Q: What does DFT-r2SCAN give for ordered In$_{0.2}$Ga$_{0.8}$N (R3m, rhombohedral)?
A: The electron effective mass m* is 0.13 m₀.

Q: What does DD-r2SCANH give for CuAu-ordered Ga$_{0.5}$Al$_{0.5}$N (sheared by +1.12% between the [100] and [001] axes)?
A: The computed energy gap is 4.77 eV.

Q: What does DFT-HSE06 give for Nb$_3$Cu$_2$ (I4/mmm, tetragonal) (remark: doubtful: it includes the strain energy of another functional's geometry)?
A: The ΔH$_f$ is 0.04 eV atom⁻¹.

Q: What does DFT-r2SCAN give for Cs2PtCl2Br2 (Pmm2)?
A: The cell parameter a is 4.840 Å, the unit-cell parameter b is 7.594 Å, the c is 7.586 Å, the density ρ is 4.118 g/cm^3 and the avg. NN distance r$_{NN}$ is 2.714 Å.

Task: estimate the MACE-MPA-0 (machine-learned potential) result for Ta$_4$VCN$_4$ (P3m1, trigonal).
Answer: compression modulus 339 GPa

Task: estimate the DFT-r2SCAN result for Na$_4$BaBi$_2$ (R-3m, rhombohedral).
Answer: ΔH$_f$ -0.69 eV atom⁻¹

Task: estimate the PET-OMat-S (machine-learned potential) result for NaAlSiSe$_4$ (I-4, tetragonal).
Answer: elastic stiffness c44 14.86 GPa, VRH Poisson's ratio 0.290, longitudinal sound speed in the polycrystalline material 3.226 km/s, polycrystalline shear wave velocity 1.754 km/s and elastic-constant Debye temperature T$_D$ 193.3 K

Task: estimate the DFT-r2SCAN result for W$_4$TiC$_5$ (Amm2, orthorhombic).
Answer: average volume per atom 10.5 Å³ per atom

Q: What does DFT-PBEsol give for Ni$_4$ZnAl$_3$ (P4/mmm, tetragonal)?
A: The ΔH$_f$ is -0.57 eV atom⁻¹.

Task: estimate the DFT-PBEsol result for Hf$_2$CrRh (P4/mmm, tetragonal).
Answer: ΔH$_f$ -0.41 eV atom⁻¹

Q: What does SevenNet-l3i5+D3(BJ) (machine-learned potential) give for ordered Ga$_{0.2}$In$_{0.8}$P$_{0.4}$As$_{0.6}$ (Imm2, orthorhombic) (biaxially strained by +1% in the (001) plane)?
A: The average volume per atom is 26.4 Å³ per atom.

Q: What does DFT-PBEsol give for Tl$_3$NbO$_4$ (Imm2, orthorhombic) (2 GPa) (remark: without LO-TO splitting)?
A: The highest optical phonon frequency at Γ is 826 cm⁻¹.

Task: estimate the PET-OMAD-S (machine-learned potential) result for TiMoGe (Pmmn, orthorhombic).
Answer: frequency of the lowest Γ-point optical mode (negative values denote imaginary frequencies) 108.7 cm⁻¹

Task: estimate the DFT (LDA) result for delafossite CuGaO2 (R-3m).
Answer: frequency of the lowest Γ-point optical mode (negative values denote imaginary frequencies) 135.2 cm⁻¹, orientationally averaged electronic relative permittivity ε$_r$,∞ 5.984, directionally averaged long-wavelength refractive index 2.446 and optical anisotropy Δn (n$_e$ − n$_o$) -0.311

Task: estimate the DFT-r2SCAN result for NaInSnF6 (P312).
Answer: frequency of the lowest Γ-point optical mode (negative values denote imaginary frequencies) 47.92 cm⁻¹, orientationally averaged electronic relative permittivity ε$_r$,∞ 2.400, directionally averaged long-wavelength refractive index 1.549 and optical anisotropy Δn (n$_e$ − n$_o$) 0.023

Q: What does DFT-r2SCAN give for Fe$_6$Al$_3$VSi$_2$ (Cmmm, orthorhombic) (-0.8% strain applied along the [001] axis)?
A: The electronic density of states near the Fermi level (within about 0.4 eV) is 0.695 states/eV per atom, the strain energy per atom is 0.776 meV atom⁻¹ and the σ$_{uniaxial}$ (tensile > 0) is -2.735 GPa.

Task: estimate the PET-OMat-S (machine-learned potential) result for Zr$_5$Ga (Cmmm, orthorhombic).
Answer: compression modulus 85 GPa

Q: What does DFT-r2SCAN give for K2CaTe2 (Ibam)?
A: The frequency of the lowest Γ-point optical mode (negative values denote imaginary frequencies) is 28.34 cm⁻¹, the orientationally averaged electronic relative permittivity ε$_r$,∞ is 3.646 and the directionally averaged long-wavelength refractive index is 1.909.

Q: What does DFT-HSE06 give for Rh2Al2Sn (P-3m1) (on the lattice of Rh2In2Sn)?
A: The electronic density of states near the Fermi level (within about 0.2 eV) is 0.373 states/eV per atom.

Q: What does DFT-r2SCAN give for ordered Cd$_{0.5}$Mg$_{0.25}$Zn$_{0.25}$S$_{0.5}$Se$_{0.5}$ (Pm, monoclinic)?
A: The mean nearest-neighbour (NN) distance of zinc for a coordination number of 4 is 2.438 Å and the mean nearest-neighbour (NN) distance of magnesium for a coordination number of 4 is 2.503 Å.

Task: estimate the r2SCAN+D3(BJ)-ATM result for LaAlO$_3$ (Imma, orthorhombic) (lattice fixed to that of YAlO$_3$) (remark: without LO-TO splitting).
Answer: highest optical phonon frequency at Γ 867 cm⁻¹

Task: estimate the DFT-PBEsol result for Cu2HgSnS4 (I-42m).
Answer: average volume per atom 20.8 Å³ per atom

Q: What does DFT-r2SCAN give for HfNbC (Fmmm, orthorhombic)?
A: The ΔH$_f$ is -0.26 eV atom⁻¹.

Task: estimate the DFT-PBEsol result for Fr2BaSrF6 (Fm-3m) (+2% biaxial strain in the (111) plane) (remark: without LO-TO splitting).
Answer: highest optical phonon frequency at Γ 416 cm⁻¹